Calculated properties

When C49 titanium disilicide [Cmcm, no. 63] (crystal structure from r2SCAN, cell edges a, c, b in order of increasing length) is calculated with DFT-PBEsol, the ρλ along the a axis at constant λ is 18.6 ×10⁻¹⁶ Ω m², the (ρ₀λ)_b, constant mean free path is 39.8 ×10⁻¹⁶ Ω m², the ρ₀λ product along c (constant mean free path approximation) is 18.3 ×10⁻¹⁶ Ω m² and the ρ_0λ from the directionally averaged conductivity in the constant-mean-free-path approximation is 22.5 ×10⁻¹⁶ Ω m².
When the Ru/o-Hf0.5Zr0.5O2/Ru stack in short circuit ((111)-oriented Pca2_1 film, (0001)-oriented metal) (6 cation planes thick, ordered alloy, hcp Ru strained to fit the film, abrupt single-domain model, polarization counted from cubic fluorite, with 1/2 N added for each outermost cation at its top interface, at the top electrode) is calculated with PBEsol with a finer k-mesh on r²SCAN+rVV10 geometries (remark: the same calculation in r2SCAN+rVV10 missed its lab check; includes any change in the interface's bonding), the change in the interfacial barrier E_C − E_F on ferroelectric switching (P away from minus toward the electrode) is -0.07 eV.
We ran harmonic transition-state theory on r²SCAN+rVV10//rev-vdW-DF2 on the elementary step SiH2Br* + * → SiH2* + Br* on tetragonal MoSi2(112) with Si termination (remark: the same calculation in rev-vdW-DF2 missed its lab check on barriers) and found that its log10(k_f/s⁻¹) at 200 °C is 6.7, its log10(k_f/s⁻¹) at 300 °C is 7.7, its log10(k_f/s⁻¹) at 400 °C is 8.4 and its 300 °C reverse rate constant per site at unit coverages, log10(k/s⁻¹) is 2.7.
We ran HSE06 on r²SCAN geometries on an In atom (with a share of the trapped electrons; neighbours O at 2.08, 2.12, 2.31 and 2.39 Å; nearest metal In at 2.80 Å; 1.97 Å from the defect) at an O vacancy (charge 0; the missing O was bonded to 4 In; nearest metals In at 1.8 Å, In at 2.0 Å, In at 2.6 Å, In at 3.0 Å and In at 3.7 Å) in amorphous In2O3 (remark: such values missed their lab check, which had only other elements; a learned potential made the glass; it may ionize in a larger cell) and found that its ¹¹⁵In NQCC (C_Q) is 317 MHz and its asymmetry η_Q of the quadrupole coupling tensor is 0.39.